Simulation summary

formula  system  theory  remark  ΔV_rel (q = +2, EF = EV) [Å³]  charge-state +2 relaxation volume, Fermi level pinned to the conduction band edge [Å³]
rutile germanium dioxide  point defect Pt_i, in the lowest form on its migration path  HSE06 hybrid DFT  not checked against measurements  23.8  40.7